Within PET-OMAD-S (machine-learned potential), LaTiTaO6 [P-31c] (+1% biaxial strain in the (0001) plane) is found to have an E(ε) − E(0) of 1.290 meV atom⁻¹ and an average in-plane stress (tensile positive) of 1.643 GPa.
Within SevenNet-0 (machine-learned potential), L12 Ni3Fe [Pm-3m] (-3% uniaxial strain along [110], other dimensions held) is found to have an E(ε) − E(0) of 8.120 meV atom⁻¹ and a longitudinal stress in uniaxial tension (+) or compression (−) of -8.340 GPa.
ceria (CeO2) [Fm-3m] (+2% biaxial strain in the (001) plane) was studied in LAK, where its E(ε) − E(0) equals 11.95 meV atom⁻¹ and its average in-plane stress (tensile positive) equals 7.391 GPa.
GaAl2NP2 [P3m1] (+1% biaxial strain in the (0001) plane, other dimensions held) was studied in DFT (PBEsol), where its E(ε) − E(0) equals 2.379 meV atom⁻¹ and its average in-plane stress (tensile positive) equals 2.277 GPa.
B4P3Sb [P3m1] (+1% uniaxial strain along [1-100]) was studied in BEEF-vdW, where its E(ε) − E(0) equals 1.275 meV atom⁻¹ and its longitudinal stress in uniaxial tension (+) or compression (−) equals 3.105 GPa.
Li4NCl [R-3m] (+1% biaxial strain in the (0001) plane) was studied in DFT-LDA, where its E(ε) − E(0) equals 0.816 meV atom⁻¹ and its average in-plane stress (tensile positive) equals 1.229 GPa.
3C-silicon carbide (+3% biaxial strain in the (111) plane) was studied in GFN1-xTB (tight binding), where its E(ε) − E(0) equals 29.43 meV atom⁻¹ and its average in-plane stress (tensile positive) equals 13.26 GPa.
Within MS1, Si (silicon) [Ia-3] (+0.5% biaxial strain in the (111) plane) is found to have an E(ε) − E(0) of 0.608 meV atom⁻¹ and an average in-plane stress (tensile positive) of 1.080 GPa.
antifluorite dicalcium silicide (+4.5% uniaxial strain along [001]) was studied in PET-MAD-S 1.6 (machine-learned potential), where its E(ε) − E(0) equals 16.31 meV atom⁻¹ and its longitudinal stress in uniaxial tension (+) or compression (−) equals 3.774 GPa.
Within GAM, B3 beryllium sulfide (+2% biaxial strain in the (111) plane, other dimensions held) is found to have an E(ε) − E(0) of 7.633 meV atom⁻¹ and an average in-plane stress (tensile positive) of 4.214 GPa.
Within r2SCAN meta-GGA, stannite copper zinc germanium selenide (-1.2% uniaxial strain along [100]) is found to have an E(ε) − E(0) of 0.496 meV atom⁻¹ and a longitudinal stress in uniaxial tension (+) or compression (−) of -0.607 GPa.
Cu2ZnGeTe4 [I-4] (-1.5% biaxial strain in the (001) plane) was studied in r2SCAN+D3(BJ)-ATM+SOC, where its E(ε) − E(0) equals 2.884 meV atom⁻¹ and its average in-plane stress (tensile positive) equals -1.167 GPa.
Within DFT (PBEsol), MoSiGe [P3212] (+1.5% biaxial strain in the (0001) plane) is found to have an E(ε) − E(0) of 7.052 meV atom⁻¹ and an average in-plane stress (tensile positive) of 5.208 GPa.
chalcopyrite lithium indium telluride (+2.4% biaxial strain in the (110) plane, other dimensions held) was studied in r2SCAN meta-GGA, where its E(ε) − E(0) equals 7.191 meV atom⁻¹ and its average in-plane stress (tensile positive) equals 1.363 GPa.
Within GFN1-xTB (tight binding), In2Al3P4Sb [R3m] (+1% biaxial strain in the (11-20) plane) is found to have an E(ε) − E(0) of 1.463 meV atom⁻¹ and an average in-plane stress (tensile positive) of 1.081 GPa.
TiTaSb [I4/mmm] (+1.8% shear strain between [001] and [110]) was studied in SevenNet-0 (machine-learned potential), where its E(ε) − E(0) equals -0.085 meV atom⁻¹ and its shear stress σ_s equals -0.029 GPa.